Calculated properties

Bi2S2Te (space group #166) was studied in DFT-LDA, where its calculated smallest direct gap equals 1.199 eV.
Within r2SCAN+SOC, a neutral silver vacancy defect (next to 12 Ag) in Ag4Cu3 (space group #166) (28-atom cell, Cu-rich) (remark: doubtful: it includes the strain energy of another functional's geometry) is found to have a formation energy of 0.72 eV.